| Formula | Symmetry | System | Functional | Remark | γ_surf [J/m²] |
|---|---|---|---|---|---|
| Hg3AsSe4I | P63mc | (10-13) surface | r²SCAN+rVV10 | may be polar | 0.39 |